First-principles data

r²SCAN gives an In atom (with a share of the trapped electrons; neighbours O at 2.15, 2.17, 2.18 and 2.52 Å; nearest metal In at 2.77 Å; 2.07 Å from the defect) at an O vacancy holding one H (charge -1; as H on metal; the missing O was bonded to 2 In and 1 Ga; nearest metals In at 1.4 Å, In at 2.1 Å, Ga at 2.7 Å, Ga at 3.2 Å and Zn at 3.2 Å) in amorphous InGaZnO<sub>4</sub> with a low mass density of 5.53 g cm⁻³ (remark: a learned potential made the glass; it may ionize in a larger cell; metals trap two of the electrons, and in HSE06 such forms are almost never as stable as charge +1) a n<sub>s</sub>(defect) − n<sub>s</sub>(no defect) within the same atom's sphere of 0.17.